CaMn₂NAs (Cmcm, #63), point defect V_N⁰, supercell of 30 atoms by BEEF-vdW -> theoretical E_LUMO − E_HOMO 0.000 eV
In₆GaSb₇ (P1, #1), point defect Liᵢ⁰, supercell of 28 atoms by DFT (PBEsol) -> theoretical E_LUMO − E_HOMO 0.000 eV